First-principles data

crystal; symmetry; system; theory; remark; highest-frequency Γ mode without LO–TO splitting [1/cm]
B19 WIr; -; +1.5% biaxial (100) strain at constant perpendicular cell length; HSE06 hybrid DFT; without LO-TO splitting; 172
Pt4 S3 Se3 Te2; P3m1, no. 156; -; r2SCAN+rVV10; without LO-TO splitting; 313
TiAl3-type NbGa₃; -; under uniaxial strain of +0.8% in the [001] direction; DFT (PBEsol); without LO-TO splitting; 251
In3 Nb1 S4; I4̄3m, no. 217; -; PET-OMAD-S (machine-learned potential); without LO-TO splitting; 415
ZrTiZn; P4/mmm; -; SevenNet-l3i5 (machine-learned potential); without LO-TO splitting; 214
Rb2TaSI5; I4mm; on the lattice of Rb2TaSBr5; rev-vdW-DF2; without LO-TO splitting; 474
InAl3Bi4; Cm; -; DFT (PBEsol); without LO-TO splitting; 285
At6 Br3 La1 Sc2; Cm, no. 8; -; rVV10; without LO-TO splitting; 224
B1 Ir1 Ni2 Zn1; P4/mmm, no. 123; -; DFT (PBEsol); without LO-TO splitting; 719
Ge5Si3; Pm; +3.6% biaxial strain in the (001) plane; r2SCAN meta-GGA; without LO-TO splitting; 394
Au3Zn; P-6m2; -; HSE06 hybrid DFT; without LO-TO splitting; 195
Ga5Al2P3Sb4; R3m; -1.5% biaxial strain in the (0001) plane; PET-OMAD-S (machine-learned potential); without LO-TO splitting; 420
Al3 Cu2 Rh1; P3̄m1, no. 164; -; HSE06 hybrid DFT; without LO-TO splitting; 310
Cd1 Mg1 S7 Zn5; Cm, no. 8; -; DFT (PBEsol); without LO-TO splitting; 372
Ti3ZnAl2; P4/mmm; -; HSE12; without LO-TO splitting; 311
MgGaScSe2Te2; C2; -; PET-MAD-S 1.6 (machine-learned potential); without LO-TO splitting; 278
L12 TiPd₃; Pm3̄m, no. 221; -; optPBE-vdW; without LO-TO splitting; 205
B1 Ga1 Li2 Te4; I4̄, no. 82; -; MACE-MPA-0 (machine-learned potential); without LO-TO splitting; 458
Sc1 Sn1 Te1; P4/nmm, no. 129; at a pressure of 2 GPa; HSE06 hybrid DFT; without LO-TO splitting; 210
Au2 In1 Ni1; I4/mmm, no. 139; -; PET-OMat-S (machine-learned potential); without LO-TO splitting; 159
Al2 Au1 Ti1; P4/mmm, no. 123; -; HSE06 hybrid DFT; without LO-TO splitting; 353
N1 O1 P1; Cc, no. 9; -; DFT (PBEsol); without LO-TO splitting; 1280
TlCu2Bi; Pmmn; -; PET-OMat-S (machine-learned potential); without LO-TO splitting; 208
As1 In6 N1 P4; P3m1, no. 156; at a pressure of 2 GPa; r2SCAN meta-GGA; without LO-TO splitting; 514